Simulation summary

Task: estimate the r2SCAN meta-GGA result for interstitial Cr in rutile TiO2 (space group P42/mnm).
Answer: Bader charge of the Cr atom (defect charge +6) 2.25 e, Bader charge of the Cr atom (defect charge +4) 2.03 e, Bader charge of the Cr atom (defect charge +3) 1.81 e and Bader charge of the Cr atom (defect charge +2) 1.73 e